Calculated properties

Q: What does r²SCAN give for Mg$_{2}$Rh$_{5}$B$_{2}$As [No. 127]?
A: The 4p orbital population per As atom (occupied states) is 3.5 and the mean energy of the filled arsenic 4p states measured from the Fermi level is -5.23 eV.

Q: What does r²SCAN give for Sc$_{3}$PdCu$_{8}$ [No. 156]?
A: The shear modulus μ is 50.4 GPa, the Young's modulus (Y) is 134 GPa, the Poisson ratio (ν) is 0.33, the crystallographic density D$_{x}$ is 7.35 g cm⁻³, the modulus of hydrostatic compression is 128 GPa and the universal elastic anisotropy (A$_{U}$) is 0.11.

Q: What does r2SCAN+U+rVV10 give for Rb$_{2}$CuBr$_{2}$Cl$_{2}$ [No. 64]?
A: The modulus of the copper nuclear quadrupole coupling e²Qq/h is 60.2 MHz, the highest NQR transition frequency for Cu is 30.1 MHz, the V$_{zz}$(Br) is 25.3 ×10²¹ V/m², the Br-site field-gradient asymmetry parameter is 0.15, the modulus of the bromine nuclear quadrupole coupling e²Qq/h is 189 MHz and the highest NQR transition frequency for Br is 94.7 MHz.

Q: What does r2SCAN+rVV10 shifted to the HSE06 gap give for HoUSe$_{4}$ [No. 12] (remark: 4f levels left out)?
A: The computed E$_{onset}$ − E$_{g}$ is 0.15 eV, the photon energy at which the direct absorption coefficient reaches 10 μm⁻¹ is 2.28 eV, the α$_{dir}$(589 nm) is 4.7 per μm and the photovoltaic efficiency limit of a 0.5 μm film from direct optical transitions is 23.6 %.

Task: estimate the r2SCAN+rVV10 result for Rb$_{4}$As$_{2}$Se$_{5}$ [No. 8].
Answer: CBM effective mass 0.99 m0

Q: What does r2SCAN+U give for NaNpSn$_{2}$I$_{8}$ [No. 10]?
A: The Bader partial charge averaged over Na sites is 0.87 e, the Bader partial charge averaged over Np sites is 1.85 e, the Bader partial charge averaged over Sn sites is 1.02 e and the Bader partial charge averaged over I sites is -0.60 e.

Q: What does r²SCAN give for Mo3Co2N [P4132]?
A: The optical reflectivity R at 450 nm is 60 %, the optical reflectivity R at 550 nm is 63 %, the optical reflectivity R at 633 nm is 63 % and the optical reflectivity R at 650 nm is 63 %.

Q: What does r2SCAN+rVV10 give for C$_{22}$H$_{22}$CoN$_{8}$O$_{6}$S$_{2}$ [No. 2]?
A: The net magnetization is 0.05 Bohr magnetons per atom.

Q: What does r²SCAN give for TaNi$_{6}$Ga [No. 123]?
A: The shear modulus μ is 107 GPa, the Young's modulus (Y) is 277 GPa, the Poisson ratio (ν) is 0.29, the crystallographic density D$_{x}$ is 10.9 g cm⁻³, the modulus of hydrostatic compression is 222 GPa and the universal elastic anisotropy (A$_{U}$) is 0.56.

Task: estimate the r²SCAN result for Li4US5 [I4/m].
Answer: density of states effective mass for electrons 32 m0, effective density of states in the conduction band at 300 K 4.6e+21 cm⁻³, energy separation to the next conduction band 0.04 eV, effective mass of holes 1.7 m0, m*$_{DOS}$,h 6.6 m0 and valence-band effective DOS at 300 K 4.3e+20 cm⁻³

Q: What does r²SCAN give for La$_{2}$Pd$_{3}$AuSn$_{4}$ [No. 115]?
A: The PDOS(E$_{F}$) of lanthanum 5d orbitals per eV per atom of La is 0.71, the PDOS(E$_{F}$) of lanthanum 4f orbitals per eV per atom of La is 0.10, the PDOS(E$_{F}$) of palladium 4d orbitals per eV per atom of Pd is 0.22, the PDOS(E$_{F}$) of gold 5d orbitals per eV per atom of Au is 0.10, the PDOS(E$_{F}$) of tin 5s orbitals per eV per atom of Sn is 0.057 and the PDOS(E$_{F}$) of tin 5p orbitals per eV per atom of Sn is 0.39.

Q: What does r²SCAN give for Cr$_{4}$Rh$_{2}$Ir$_{3}$ [No. 12]?
A: The formation energy is -0.18 eV per atom.

Q: What does r²SCAN give for VAlGe [No. 43]?
A: The C$_{11}$ is 266 GPa, the C$_{12}$ is 64.6 GPa, the C$_{13}$ is 21.3 GPa, the C$_{22}$ is 329 GPa, the C$_{23}$ is 14.8 GPa and the C$_{33}$ is 282 GPa.

Task: estimate the r²SCAN result for Zr4MoNi [F-43m].
Answer: 4d orbital population per Zr atom (occupied states) 3.0, mean energy of the filled zirconium 4d states measured from the Fermi level -1.64 eV, 4d orbital population per Mo atom (occupied states) 5.4, mean energy of the filled molybdenum 4d states measured from the Fermi level -1.58 eV, 3d orbital population per Ni atom (occupied states) 8.8 and mean energy of the filled nickel 3d states measured from the Fermi level -2.58 eV

Task: estimate the r²SCAN result for La$_{5}$Sn$_{2}$Ge [No. 55].
Answer: average Bader volume of La 28.0 Å^3, average Bader volume of Sn 45.0 Å^3 and average Bader volume of Ge 38.3 Å^3

Q: What does r²SCAN give for Fe$_{4}$Al$_{3}$Ge [No. 123]?
A: The average Bader volume of Fe is 16.0 Å^3, the average Bader volume of Al is 7.0 Å^3 and the average Bader volume of Ge is 13.5 Å^3.

Q: What does r²SCAN give for Ni$_{2}$ZrGa [No. 194]?
A: The modulus of the zirconium nuclear quadrupole coupling e²Qq/h is 23.3 MHz, the highest NQR transition frequency for Zr is 6.99 MHz, the V$_{zz}$(Ga) is 10.9 ×10²¹ V/m², the Ga-site field-gradient asymmetry parameter is 0.00, the modulus of the gallium nuclear quadrupole coupling e²Qq/h is 45.0 MHz and the highest NQR transition frequency for Ga is 22.5 MHz.

Task: estimate the r2SCAN+U shifted to the HSE06 gap result for Ca2TaMoO6 [P21/c].
Answer: refractive index (589 nm, 11° from c) 2.31, RI at 589 nm (vibration direction 24° from a) 2.32 and real part of the refractive index for E ∥ b at 589 nm 2.34

Q: What does r²SCAN give for Li$_{4}$AgCl$_{5}$ [No. 156]?
A: The CBM effective mass is 0.85 m0.

Q: What does r²SCAN give for AlThSbO$_{6}$ [No. 149]?
A: The CBM effective mass is 0.68 m0.

Q: What does r²SCAN give for Sr$_{2}$OsO$_{6}$ [No. 14]?
A: The formation energy is -2.08 eV per atom.

Q: What does r²SCAN give for MoPd3Pt4 [I4/mmm]?
A: The formation energy is -0.16 eV per atom.

Task: estimate the r2SCAN+U result for CaLaV$_{2}$O$_{6}$ [No. 6].
Answer: C$_{11}$ 307 GPa, C$_{12}$ 123 GPa, C$_{13}$ 141 GPa, C$_{22}$ 321 GPa, C$_{23}$ 114 GPa and C$_{33}$ 292 GPa

Q: What does r2SCAN+rVV10 give for C14H14MnN2O5S2 [C2/c]?
A: The minimum manganese–oxygen bond distance d$_{min}$ is 2.20 angstrom.